DFT results

H replacing As (HAs) in Al₄Sb₃As (#215) (atomically ordered alloy) was studied in r2SCAN+rVV10 with HSE06 band edges (remark: a charge may not be stable), where its minimum stable charge state equals -2 e.